When SrPbMo2O8 (space group I-4, no. 82) (+0.8% [001] uniaxial strain) is calculated with HSE06+BSE (remark: doubtful: the k-points may have missed a band edge, or a crossing of bands), the binding energy of the lowest direct exciton is 1.170 eV. We ran GW (G₀W₀@r2SCAN) on LiBa4TaNb2O12 (space group I4/mmm, no. 139) (constrained to the LiSr4TaNb2O12 lattice) and found that its calculated smallest direct gap is 4.244 eV. We ran MGGAC on LiEuBi (space group P63/mmc, no. 194) (constrained to the LiBaBi lattice) and found that its magnetic moment is 2.33 μB/atom. When HgMnSeTe (space group P3m1, no. 156) is calculated with PBEsol+SOC, the magnetic moment is 1.24 μB/atom. We ran PET-OMat-S (machine-learned potential) on RbFeCl3 (space group Pm-3m, no. 221) (+0.75% [001] uniaxial strain) and found that its energy relative to the unstrained cell is 0.137 meV/atom and its uniaxial stress, positive in tension is 0.229 GPa. When C8H10FNO (space group P-1, no. 2) is calculated with HSE06+D3, the density is 1.415 g/cm³, the mean distance to the nearest neighbour is 1.138 Å, the lattice constant a is 5.412 Å, the lattice constant b is 8.097 Å, the lattice constant c is 8.906 Å and the mean distance from the F site to its 2 nearest neighbours is 1.460 Å. Measurements on Fe0.5Ni0.5 (alloy, Fm-3m) at ambient pressure find an ordered moment of 2.6 μB (for Fe, neutron diffraction and magnetometry). We ran DFT-r2SCAN on tetrataenite (FeNi) (pressure: 8 GPa) and found that its density of states within about 0.2 eV of the Fermi level is 0.560 states/eV per atom, its mean Fermi velocity is 5.413 10⁵ m/s, its spin polarisation near the Fermi level is -53.81 % and its largest spin moment on one atom is 2.839 μB. We ran DFT-r2SCAN on SrCu2O4 (space group I41/a, no. 88) and found that its lattice constant a is 5.962 Å, its lattice constant c is 9.498 Å, its density is 5.483 g/cm³ and its mean distance to the nearest neighbour is 1.940 Å. When CaY3Al8 (space group R3m) (-3% biaxial strain in the (0001) plane) is calculated with DFT-r2SCAN, the strain normal to the (0001) plane is 1.902 %. When Co3CuInSn (space group P3m1, no. 156) is calculated with WC, the density of states within about 0.2 eV of the Fermi level is 0.634 states/eV per atom. When Rb3NbO4 (space group I-42m) (+4.5% biaxial strain in the (100) plane) is calculated with vdW-DF-C09, the volume is 24.4 Å³/atom. When alpha-tetrathiafulvalene (C6H4S4) (space group P21/c) is calculated with HSE06+D3(BJ), the calculated smallest direct gap is 2.192 eV and the hole mass (harmonic mean over directions) is 1.980 m_e. We ran TM on PtSn4 (space group Ccce, no. 68) (+2.25% [010]/[001] shear strain) and found that its density of states within about 0.2 eV of the Fermi level is 0.314 states/eV per atom. When Ge2Si7C3 (space group Cm, no. 8) is calculated with PET-MAD-S 1.6 (machine-learned potential), the elastic Debye temperature is 652.9 K. When MnTiCl6 (space group R-3, no. 148) is calculated with DFT-r2SCAN (remark: doubtful), the hole mass (harmonic mean over directions) is 1.051 m_e. When In2GeSTe2 (space group P3m1, no. 156) is calculated with DFT-HSE06, the formation energy is -0.24 eV/atom.